We ran r2SCAN on HSE06 geometries on Hf on Al's site next to O on N's site in wurtzite AlN (P63mc) (charge +1, spin 1/2, about C1 symmetry, nucleus: N with 4 Al at 1.88 to 1.89 Å, 3.55 Å from the atom with the most spin) and found that its quadrupolar coupling constant CQ for nitrogen-14 is 0.22 MHz and its spin-up minus spin-down electron count in the atom's Voronoi cell is 0.063 electrons.
We ran r2SCAN on HSE06 geometries on the hydrogen–hydrogen complex (H_{i}–H_{i}) in BN (No. 216) (charge +1, spin 1/2, about C3v symmetry, nucleus: N with 4 B at 1.51 to 1.58 Å, 2.01 Å from the atom with the most spin, mean of 3 alike) (remark: this charge is never the stable one) and found that its quadrupolar coupling constant CQ for nitrogen-14 is 0.76 MHz and its spin-up minus spin-down electron count in the atom's Voronoi cell is 0.034 electrons.
We ran r2SCAN on HSE06 geometries on Mo on Ga's site in wurtzite GaN (P63mc) (charge +1, spin 1, about C3v symmetry, nucleus: N with 4 Ga at 1.93 to 1.96 Å, 4.49 Å from the atom with the most spin, mean of 6 alike) and found that its quadrupolar coupling constant CQ for nitrogen-14 is -0.07 MHz and its spin-up minus spin-down electron count in the atom's Voronoi cell is 0.003 electrons.